We ran r2SCAN+rVV10 on a surface Ge atom (bonded to O and 2 Ge, and to C of the adsorbate; 1.5 Å below the adsorbate-free surface's top heavy atom) beside reacted C2H4 (inserted into a surface Ge-Ge bond) on OH/H-terminated Ge(100)-(2×1) (one of each per dimer, all OH on the same side of the dimer row) (surface concentration Γ = 0.78 nm⁻²) (remark: other products may be lower) and found that its bonded Ge–O distance is 1.81 angstrom, its shortest Ge–Ge bond is 2.43 angstrom, its longest Ge-Ge bond distance is 2.44 angstrom and its Ge–C(ads) bond length is 1.98 angstrom.